DFT results

According to hybrid DFT (HSE06), a defect pair of a lanthanum dopant on a hafnium site and a zirconium dopant on a hafnium site in monoclinic HfO2 (charge 0, spin 1/2, about C1 symmetry, nucleus: La with 7 O at 2.24 to 2.44 Å, part of the defect, 2.36 Å from the atom with the most spin) has a net spin within the atom's Voronoi cell of 0.024 electrons, an atomic s spin population ρs (PAW sphere) of 0.003 electrons, a net p-electron spin within the atom's projector augmented-wave sphere of 0.016 electrons, a d-orbital spin population in the atom's PAW sphere of 0.003 electrons and an atomic f spin population ρf (PAW sphere) of 0.003 electrons.
At the DFT (r2SCAN) level, F-43m GaAs containing 6.9×10²⁰ cm⁻³ of Hg_Ga defects (3.12% of Ga sites) (periodically repeated neutral dopants, lattice constants fixed at the undoped r2SCAN values, no SOC) (remark: the same calculation in HSE06 missed its lab check) shows a calculated Eg(charged) − Eg(neutral) for the undoped host with as many holes in jellium of 0.006 eV, a blue shift of the absorption edge of the undoped host at the same hole concentration in jellium of 0.422 eV, a hole effective mass from the plasma frequency (undoped host in jellium, same p) of 0.411 m_0 and an unscreened plasma frequency ħω_p (undoped host, same hole density, compensating jellium) of 1.52 eV.
According to DFT (PBEsol), KTaO3 (Pm-3m) (cubic perovskite, uniaxial tensile stress along [100], all other stress components zero) (remark: the same calculation in r2SCAN missed its lab check; in r2SCAN an instability sets in before the peak) has an ideal strength in tension (first peak of the true stress vs. strain curve) of 32.5 GPa.
At the r²SCAN on HSE06 geometries level, a defect pair of a magnesium dopant on a silicon site and a nitrogen dopant on a carbon site in 4H-SiC (4H polytype, charge 0, spin 1/2, on the hexagonal site of C and the quasi-cubic site of Si, about C1 symmetry, nucleus: Mg with 3 C at 2.06 to 2.18 Å and 1 N at 2.07 Å, part of the defect, 2.18 Å from the atom with the most spin) (remark: the isotropic part lacks core polarization) shows a ²⁵Mg Fermi contact term a_iso of 4.10 MHz and an axial component b of the ²⁵Mg hyperfine tensor (A∥ = A_iso + 2b) of -3.19 MHz.
At the HSE06 on r²SCAN+rVV10 geometries level, antipolar orthorhombic (Pbca) Hf0.5Zr0.5O2 with Sr on 3.12% of the cation sites and compensating vacancies on 1.56% of the O sites (clamped to the polar phase's (111) plane at -3% biaxial strain, in its own lowest orientation, one quasi-random Zr16Hf15SrO63 cell) (remark: not checked against measurements) shows a relative energy (polar Pca2_1 film = 0) of -25.2 meV per formula unit.
According to HISS + transition-state theory with a kT/h prefactor, a regular O atom near the interface of Al2O3 on cation-terminated In0.5Ga0.5As(001) (0.5 Å into the amorphous Al2O3 from interface 1, the upper cation-terminated (001) face of In0.5Ga0.5As against Al2O3, total charge +1, reaction: H in a bond of the channel → H on the interface's O) (remark: one path at one site in one model; the bonds that change differ from those named; not checked against measurements) has a log₁₀ of the forward reaction rate (s⁻¹) including zero-point energy at 125 °C of 1.1 and a log₁₀ of the forward reaction rate (s⁻¹) including zero-point energy at 400 °C of 6.2.
According to r²SCAN on r²SCAN+rVV10 geometries, a free-standing (-111) film of 6 cation layers cut from monoclinic (P21/c) HfO2 (2×1 cell, bare, doped with 2 Y for Hf and 1 O vacancy per 87 Å² cell, dopants in the outermost cation layer) (remark: the same calculation in r2SCAN+rVV10 missed its lab check) has an Y segregation energy relative to the slab centre (negative if favourable) of -1.267 eV per Y.
According to PBEsol on HSE06 geometries, interstitial H (charge -1; 2.4 Å into the amorphous SiO2 from the interface; nearest its centre are H at 0.0 Å, Si at 1.4 Å and Si at 2.2 Å) in a stack of nitrided SiO2 on 4H-SiC(11-20) (remark: atoms' shifts narrowly missed their lab check; one small model of the interface) has a change in initial-state Si 2p binding energy caused by the defect at one atom 1.4 Å from its centre of -0.88 eV, a change in initial-state Si 2p binding energy caused by the defect at one atom 2.2 Å from its centre of -0.16 eV, a change in O 1s binding energy on introducing the defect (initial-state model, single atom, lower in value of 2 kinds of site 2.3 Å from the defect centre) of -0.27 eV, a defect-induced O 1s XPS binding energy shift in the initial-state approximation for the one atom of the higher-valued of 2 types located 2.3 Å from the center of the defect of -0.18 eV, a defect-induced O 1s core-level binding energy shift (initial-state approximation, mean of 2 atoms at 2.4 Å from the defect centre, lower-valued of 2 groups there) of -0.52 eV and a defect-induced O 1s XPS binding energy shift in the initial-state approximation for the one atom of the higher-valued of 2 types located 2.4 Å from the center of the defect of -0.21 eV.
At the r²SCAN on HSE06 geometries level, a defect pair of a fluorine dopant on an oxygen site and a gallium dopant on a zirconium site in baddeleyite (ZrO2) (charge +1, spin 1/2, on the O site with 3 Zr at a mean 2.09 Å, about C1 symmetry, nucleus: Zr with 7 O at 2.04 to 2.33 Å, 2.33 Å from the atom with the most spin) (remark: a lower, rearranged state exists; the isotropic part is numerically unsure by about 3 MHz; the isotropic part lacks core polarization; in a test radical the isotropic part was over 25% off the all-electron value) shows an isotropic component of the ⁹¹Zr hyperfine tensor of 6.84 MHz.
At the RPBE level, F at the Σ7 (0001) twist grain boundary in hcp Ru (one solute atom per 1.33 nm²) (remark: the same calculation in r2SCAN missed its lab check) shows an E_seg,min (from a bulk Ru substitutional site, negative if bound) of -1.51 eV.
According to DFT (r2SCAN), a defect pair of a nitrogen dopant on an oxygen site and a lanthanum vacancy in hexagonal La2O3 (P-3m1) (charge +4, at a 4-fold site of O, C1 symmetry, local vibrational mode: the 4th highest of 6) (remark: its lab check passed, but had no case like this) has a harmonic vibrational frequency of 792 cm^-1 and a localised-mode wavenumber in the harmonic approximation for ¹⁵N rather than ¹⁴N on the defect's N site of 771 cm^-1.
At the ωB97M-V/SMD//B3LYP-D4 with 12 explicit outer waters level, [Sc(H3SiO4)(OH)(H2O)4]⁺(aq) (octahedral, singlet, ligand bound by 1 O, protonated at O ×3; ligand, in any protonation state: silicate) shows a net IAO charge on the outer-sphere waters of 0.54 e.
At the harmonic transition-state theory on RPBE//rev-vdW-DF2 level, SiCl4(a) → SiCl3(a) + Cl(a) on Si-terminated TaSi2(10-12) predosed to a coverage of 6.5 I atoms/nm² (periodic surface cell of 1.53 square nanometres) (remark: the barrier may be too high, as the path starts above the reactants' lowest state; the surface itself rearranges; the layer rearranges into a higher form than its reference, and a lower one may exist; the search may have missed a lower arrangement of the layer; DFT didn't follow the whole path; may be too fast, as any rise to the separated fragments isn't counted) shows a common logarithm of the reaction probability per surface collision from the gas phase at 300 °C, layer blocking not included of -40.9.
According to r²SCAN ΔSCF on r²SCAN+rVV10 geometries, an N atom (bonded to 2 C and Ti; one of 2 alike) of intact adsorbed Ti(NMe2)4 on bare C54-TiSi2(001) (coverage 0.64 per nm²) (remark: not checked against measurements; the thin slab distorts; the surface is metastable, as it has a lower form; partly dissociated, with a bond stretched by over 18%) has a N 1s binding energy shift with respect to N bound to 2 C and one Ti in gas-phase TDMAT (work function of the adsorbate-free surface added) of -1.20 eV, an initial-state part of the N 1s shift (relative to N bonded to 2 C and Ti in gaseous Ti(NMe2)4, after adding the adsorbate-free surface's work function) of 0.77 eV and a final-state (screening) part of the N 1s shift (relative to N bonded to 2 C and Ti in gaseous Ti(NMe2)4, after adding the adsorbate-free surface's work function) of -1.97 eV.
At the r²SCAN+rVV10 level, the etch step (*O)Si(OH)3 + H2O(g) + H2O(g) → *OH + H2O(g) + Si(OH)4(g) (H2O breaking the last Si-O back bond, with a second H2O as the proton's relay; once the site has reacted with 2 H2O) on amorphous Si2N2O with 1.7 NH2, 3.4 OH and 3.4 NH per nm² (at the Si that starts bonded to O at 1.62, O at 1.63, O at 1.63 and O at 1.68 Å, whose 1.68 Å bond breaks, 1.18 nm² cell) (remark: one patch of a glass that a learned potential made; one site of one small amorphous model; the surface is metastable, as it has a lower form) shows an E_coads(with ZPE) − E_coads(without ZPE) for both molecules before reaction of 0.20 eV.
At the optB86b-vdW on r²SCAN geometries level, a vanadium dopant on a silicon site in WSi2 (I4/mmm) (rich limits from the elemental reference phases or the onset of spontaneous vacancy formation, neglecting secondary compound phases) (remark: not checked against measurements; may not be converged with the cell's size) shows a V impurity formation energy in the W-rich limit, referenced to bulk V of 1.33 eV and a V impurity formation energy in the Si-rich limit, referenced to bulk V of 1.79 eV.
At the RPBE at r²SCAN's lattice level, a boron dopant on an arsenic site in zinc-blende GaAs (-2 charge state, Td symmetry) shows a B–Ga separation averaged over 4 neighbours of the defect's boron atom (64-site supercell, single-k-point sampling) of 2.078 Å.
At the r²SCAN+rVV10 level, an m-ZrO2 (-111) slab in vacuum (P21/c, 6 cation layers) (both faces carrying 2 H2O each, Y-doped (2 Y for Zr, 1 V_O) per 44 Å² cell, dopants in the middle of the film) (remark: not checked against measurements; sensitive to the arrangement of H; the k-mesh can miss a band edge) shows an ionisation potential referenced to the higher of the two faces' vacuum levels of 6.66 eV, an ionisation energy on the lower-vacuum-level side of 6.22 eV, a depth of the conduction band minimum below the higher of the two surface vacuum levels of 2.78 eV, an electron affinity χ at the face with the lower vacuum level of 2.34 eV and a calculated band gap (counting any surface states) of 3.9 eV.
At the rev-vdW-DF2//r²SCAN+rVV10 level, the ligand transfer F* + AlCl(CH3)2 → CH3* + AlFCl(CH3), which hands CH3 to a top Sc atom (originally bonded to 5 F; already with 1 CH3 in place of as many F) on ScF3(100) at its fivefold site (1.62 nm² cell) (remark: not checked against measurements) shows an adsorption energy before reaction (negative if bound) of -1.95 eV.
At the DFT (r2SCAN) level, a defect pair of substitutional zinc and the copper interstitial in diamond cubic Si (spin magnetic moments of 1 and 0 μB in charge states 0 and -1, respectively) (remark: from an extrapolated curve; such barriers missed their lab check, and real ones can be far lower) shows a classical electron trapping barrier from configuration-coordinate potential energy curves, defect charge 0 before capture of 0.74 eV.
At the r²SCAN ΔSCF level, N on O's site next to S on O's site in beta-Ga2O3 (C2/m) (charge +3, on the O site with 3 Ga at 1.84 to 1.94 Å, atom: N with 1 S at 1.62 Å and 3 Ga at 1.95 to 2.26 Å, part of the defect) (remark: such values missed their lab check) shows a ΔEB(N 1s) relative to N_O (q = -1) of 3.48 eV, an initial-state term of ΔEB(N 1s) (reference: N on the O site, defect charge -1) of 3.43 eV and a final-state contribution to the N 1s core-level shift relative to N on the O site in charge state -1 of 0.05 eV.
According to PBEsol ΔSCF on HSE06 geometries, an O atom (bonded to 2 Si at 1.65 to 1.66 Å with an angle of 144°; 6.9 Å from the defect's centre; 0.1 Å into the Si from the Si/SiO2 interface at the channel's upper face) at interstitial H (charge -1; 2.7 Å into the amorphous SiO2 from the SiO2/ZrO2 interface nearest the channel's upper face) in a stack of ZrO2/SiO2 on Si(001) (remark: atoms' shifts narrowly missed their lab check; one small model of the interface) has an O 1s core-level shift relative to the same atom in the defect-free structure of -0.02 eV, a contribution of initial-state effects to the oxygen 1s XPS shift compared with the same atom without the defect of -0.02 eV and a screening part of the defect-induced O 1s core-level shift (same atom, with vs. without the defect) of 0.00 eV.
According to HSE06 ΔSCF on r²SCAN+rVV10 geometries, a surface Ga atom (bonded to 3 N, and to C of the adsorbate; 0.1 Å above the adsorbate-free surface's top heavy atom) beside intact adsorbed Pt(MeCp)Me3 on clean (10-10) surface of GaN (surface coverage 1.01 nm⁻²) (remark: its lab check passed, but had no case like this; partly dissociated, with a bond stretched by over 18%; at best metastable, as a reacted form is lower) has a ΔEB(Ga 2p3/2) relative to the substrate line of -0.19 eV.
At the DFT (r2SCAN) level, a Ga atom (bonded to 4 O; 2.74 Å from the defect) at interstitial H (charge -1; as H on metal; nearest metals In at 1.8 Å, Zn at 1.9 Å, Ga at 2.7 Å, Zn at 2.8 Å and In at 3.6 Å) in amorphous InGaZnO_x (In/Ga/Zn molar ratio 2/1/2) (remark: such values missed their lab check; a learned potential made the glass; usually not the lowest form at this charge; includes a lasting rearrangement of the glass) shows a ⁷¹Ga quadrupole coupling constant (C_Q) of 23.0 MHz and an electric field gradient asymmetry parameter of 0.32.